MoW₂S₄Te₂, neutral Te antisite on the S site (TeS) (site 4 of 4) in a sheet, periodic cell with 27 atoms | GGA-PBEsol (remark: doubtful) | CBM depth below vacuum: 3.34 eV
Cd2Zn2S3Se in R3m, (11-20) surface, 6.0 Å film | LDA | ionization energy: 5.93 eV
Rh₂PdS₄ in I4₁/amd, neutral S antisite on the Rh site (SRh), periodic cell with 28 atoms | HSE06 | electronic DOS in a window of about ±0.4 eV centered on the Fermi energy: 0.385 states/eV per atom
V₂PbBa₃O₈ in Amm2 | r²SCAN | D_calc: 6.790 g/cm³ | nearest-neighbor distance averaged over all atoms: 2.145 Å | unit cell dimension a: 5.585 Å | b lattice parameter: 5.584 Å | lattice parameter c: 13.31 Å | average distance d_avg from Ba to the 9 nearest atoms: 2.789 Å